At the r2SCAN+rVV10 level, the ligand transfer F* + AlCl3 → Cl* + AlFCl2, which hands Cl to a top Ga atom (originally bonded to 3 F and 2 O) on fluorinated (010)-oriented beta-phase Ga2O3, fluorine areal density 11.6×10¹⁴ cm⁻² (1.37 nm² surface cell) (remark: this method missed its lab check on barriers; a higher saddle may lie on the way; the surface is metastable, as it has a lower form) shows a forward activation barrier starting from the adsorbed reactant of 0.70 eV, an energy of the TS referenced to the separated reactants of -1.86 eV, a reverse activation barrier relative to the adsorbed products of 0.85 eV and an effective barrier including desorption, defined as the largest rise from any state to a later state of 2.09 eV.

At the ωB97M-V//r2SCAN+rVV10 level, the reaction O-H* + MoOF4 → O-MoOF3* + HF on a-Ta2O5 (4.7 OH/nm²) (1.27 nm² supercell) (remark: r2SCAN+rVV10 missed its lab check on barriers; a lower path may exist; a proton moves first, over the path's highest saddle; includes a surface proton's move; one patch of a glass that a learned potential made; the slab has a lower form) shows an E_TS − E_IS, with the adsorbed state as initial state (IS) of 0.47 eV.

According to ωB97M-V//r2SCAN+rVV10 with a CCSD(T) cluster correction, the reaction Si2H6(g) + Cl* → SiH3* + SiH3Cl(g) (exchange with a surface group; the two bonds swap partners) at a surface Si atom on chlorine-passivated silicon (001) surface with 2×1 periodicity (2.36 nm² surface cell) (remark: not checked against measurements) has a surface reaction barrier from the adsorbed reactant, E_act of 2.51 eV, an apparent barrier referenced to separated reactants of 2.26 eV and an E_a,rev (from adsorbed products) of 2.67 eV.

According to rev-vdW-DF2//r2SCAN+rVV10, the ligand transfer F* + Sn(acac)2 → acac* + SnF(acac), which hands acac to a top Zr atom (originally bonded to 6 F) on (100) surface of β-ZrF4 (1.54 nm² surface cell) (remark: r2SCAN+rVV10 missed its lab check on barriers; a lower path may exist) has a forward activation barrier starting from the adsorbed reactant of 0.02 eV, an energy of the TS referenced to the separated reactants of -1.47 eV, a reverse activation barrier relative to the adsorbed products of 0.94 eV and an effective barrier including desorption, defined as the largest rise from any state to a later state of 1.36 eV.

According to optB88-vdW//r2SCAN+rVV10, the reaction BuSH → SBu* + H* (by S-H scission, with the H going to the surface's O; BuSH = butanethiol) on (0001)-oriented Ru with a (2×2) superstructure of hcp-bound O (one O per four surface Ru atoms) (1.01 nm² supercell) (remark: r2SCAN+rVV10 missed its lab check on barriers) has an E_TS − E_IS, with the adsorbed state as initial state (IS) of 0.54 eV and a transition-state energy referenced to the reactants at infinite separation of -1.21 eV.

According to optB88-vdW//r2SCAN+rVV10, the reaction OH* + EtOH → OEt* + H2O (EtOH = ethanol) on a-TiO2 (4.1 OH/nm²) (1.46 nm² supercell) (remark: r2SCAN+rVV10 missed its lab check on barriers; a lower path may exist; one patch of a glass that a learned potential made; the saddle may be that of another motion) has an E_TS − E_IS, with the adsorbed state as initial state (IS) of 0.48 eV and a transition-state energy referenced to the reactants at infinite separation of -0.68 eV.

According to RPBE//r2SCAN+rVV10, the etch step (*O)2SiF2 + HF(g) + HF(g) → (*O)SiF3 + *OH + HF(g) (HF breaking the Si-O back bond, with a second HF as the proton's relay) on a-SiO2 with 4.1 OH/nm² (site with one Si atom initially bonded to two F (1.58, 1.58 Å) and two O (1.59, 1.61 Å), 1.45 nm² surface cell) (remark: r2SCAN+rVV10 missed its lab check on barriers; one patch of a glass that a learned potential made; one site of one small amorphous model; the reference surface relaxed to a lower form; the surface is metastable, as it has a lower form) has a forward activation barrier starting from the adsorbed reactant of 1.22 eV, an energy of the TS referenced to the separated reactants of 0.59 eV and a reverse activation barrier relative to the adsorbed products of 1.02 eV.

At the RPBE//r2SCAN+rVV10 level, the reaction O-H* + (O)2AlCl* → (O)3Al* + HCl (later ligand exchange; following O-H* + AlCl3 → O-AlCl2* + HCl and then O-H* + O-AlCl2* → (O)2AlCl* + HCl; the grafted Al is bonded to two O and one OH of the surface) on hydroxylated α-Al2O3(0001), with 15.3 bridging OH per nm² (1.37 nm² cell) (remark: r2SCAN+rVV10 missed its lab check on barriers; the products lie above the transition state; the saddle covers only part of the step) shows an activation barrier of 1.50 eV and an energetic span of the reaction path, desorption included (largest rise from any state to a later one) of 1.66 eV.

At the rev-vdW-DF2//r2SCAN+rVV10 level, the ligand transfer F* + HCOOH → HCOO* + HF, which hands HCOO to a top Hf atom (originally bonded to 5 F and 1 O) on amorphous HfO2 with 6.7 F per nm² (1.19 nm² cell) (remark: r2SCAN+rVV10 missed its lab check on barriers; a lower path may exist; one patch of a glass that a learned potential made; the barrier may be largely the molecule's release from another site; the surface is metastable, as it has a lower form) shows a forward activation barrier starting from the adsorbed reactant of 1.09 eV, an energy of the TS referenced to the separated reactants of -0.20 eV, a reverse activation barrier relative to the adsorbed products of 0.41 eV and an effective barrier including desorption, defined as the largest rise from any state to a later state of 1.24 eV.

At the rev-vdW-DF2//r2SCAN+rVV10 level, the reaction Ru(EtCp)2 → C14H17Ru* + H* (by C-H scission; Ru(EtCp)2 = bis(ethylcyclopentadienyl)ruthenium) on clean molybdenum (110) surface (1.12 nm² supercell) (remark: r2SCAN+rVV10 missed its lab check on barriers; crowded by its periodic images; the adsorbed molecule has a nearly broken bond) shows an E_TS − E_IS, with the adsorbed state as initial state (IS) of 0.32 eV.

According to rev-vdW-DF2//r2SCAN+rVV10, the reaction Mo(C6H6)2 → Mo(C6H6)* + C6H6 on Cu2O(100) with 5.6 bridging OH/nm² (model of native copper oxide) (1.43 nm² supercell) (remark: r2SCAN+rVV10 missed its lab check on barriers; a higher saddle may lie on the way; a lower path may exist; an unconfirmed saddle; its electronic state is in doubt) has an E_TS − E_IS, with the adsorbed state as initial state (IS) of 1.61 eV.

At the r2SCAN+rVV10 level, the etch step *In + *OH + HCl(g) → *In-Cl + H2O(g) (HCl turning OH into H2O, with its Cl going to In; once the site has reacted with 1 HCl) on clean amorphous InGaZnO4 surface (1.16 nm² surface cell) (remark: not checked against measurements; one patch of a glass that a learned potential made; the reference surface relaxed to a lower form) shows a forward activation barrier starting from the adsorbed reactant of 0.40 eV and an energy of the TS referenced to the separated reactants of -0.29 eV.